Calculated properties

| compound | space group | method | remark | result | observed |
|---|---|---|---|---|---|
| rock-salt ScN | Fm-3m | r2SCAN | - | computed lowest direct bandgap 1.300 eV | smallest direct gap 2.1 eV (rock-salt) |
| La2HgSnO6 | P4/mmm | MACE-MPA-0 (machine-learned potential) | without LO-TO splitting | top zone-centre optical mode 731 cm⁻¹ | - |
| CdZn₅Te₆ | C222 | LDA | - | density 6.651 g/cm^3; mean nearest-neighbor separation 2.646 Å; unit-cell edge length a 4.215 Å; b-axis lattice constant 7.437 Å; lattice constant c 19.19 Å; average distance from the Zn site to its first coordination shell 2.637 Å | - |
| Sc₆GaN₇ | Immm | PBE | doubtful: the gap is so narrow that the bands may be inverted | hole effective mass mh* harmonically averaged over directions 0.380 m_0 | - |